Simulation summary

At the DFT-LDA level, a neutral S-on-Nb antisite (S_Nb) in a sheet of niobium disulfide (36-atom supercell) (remark: doubtful) shows an electronic density of states near the Fermi level (within about 0.4 eV) of 0.538 states/eV per atom.
At the DFT-LDA level, the neutral H interstitial (H_i) in Tl2Pt (No. 140) (24-atom supercell) shows an electronic density of states near the Fermi level (within about 0.4 eV) of 0.424 states/eV per atom.
According to r²SCAN, a neutral N-on-C antisite (N_C) in HfTiCN (No. 160) (28-atom supercell) has an electronic density of states near the Fermi level (within about 0.4 eV) of 0.297 states/eV per atom.
According to rev-vdW-DF2, WGeSi (No. 107) has an electronic density of states near the Fermi level (within about 0.4 eV) of 0.210 states/eV per atom.
At the LAK level, a neutral Al vacancy (next to 6 Al, 2 Cu and 4 Mo) in Mo2CuAl5 (P4/mmm) (32-atom cell) shows an electronic density of states near the Fermi level (within about 0.4 eV) of 0.326 states/eV per atom.
At the revTPSS level, Co3Ru3NbTa (No. 99) shows an electronic density of states near the Fermi level (within about 0.4 eV) of 1.095 states/eV per atom.
According to r²SCAN, AuLi2P (No. 194) has an electronic density of states near the Fermi level (within about 0.4 eV) of 0.072 states/eV per atom.
At the r²SCAN level, Bi-site Pb (Pb_Bi) in BiZn (No. 61) (dopant: Pb, 12.5%) shows an electronic density of states near the Fermi level (within about 0.4 eV) of 0.236 states/eV per atom.
According to GGA-PBE, MoTiZrHfSi8 (No. 3) has an electronic density of states near the Fermi level (within about 0.4 eV) of 0.332 states/eV per atom and a ΔE_mix vs. P2 Zr2TiMoSi8 and P2 Hf2TiMoSi8 of 0.847 meV per atom.
According to GGA-PBE, Ge-site B (B_Ge) in Si4GeC3 (No. 215) (sublattice concentration 1/4) (remark: doubtful) has an electronic density of states near the Fermi level (within about 0.4 eV) of 0.174 states/eV per atom.
According to TPSS, SnHfS4 (No. 113) has an electronic density of states near the Fermi level (within about 0.4 eV) of 0.165 states/eV per atom.
According to r²SCAN, Al substituting for Sn (4-fold site) in Sn2Si3C2Ge3 (Cm) (1 in 6) has an electronic density of states near the Fermi level (within about 0.4 eV) of 0.117 states/eV per atom.
According to rVV10, F substituting for S (next to 3 Mo) in TiMoS2Se2 (P3m1) (1 in 8) (remark: doubtful) has an electronic density of states near the Fermi level (within about 0.4 eV) of 0.306 states/eV per atom.
At the GGA-PBE level, Zr substituting for Ti in TiWSi4 (F222) (1 in 6) shows an electronic density of states near the Fermi level (within about 0.4 eV) of 0.339 states/eV per atom.
At the AM05 level, a neutral Ti vacancy (V_Ti) (site 1 of 2) in TaWTiC3 (No. 6) (24-atom supercell) shows an electronic density of states near the Fermi level (within about 0.4 eV) of 0.298 states/eV per atom.
According to MS2, Si-site Ga (Ga_Si) (site 1 of 3) in Ti2GeSi3 (No. 21) (dopant: Ga, 16.7%) has an electronic density of states near the Fermi level (within about 0.4 eV) of 0.426 states/eV per atom.